Computed values

According to PET-OMat-S (machine-learned potential), TiNbMoAl (F4̄3m, cubic) has a bulk elastic modulus of 160 GPa.
According to LDA+U, α-TiNBr (Pmmn) (-1.5% biaxial strain in the (001) plane) has a hole effective mass (harmonic mean over directions) of 0.421 m_0.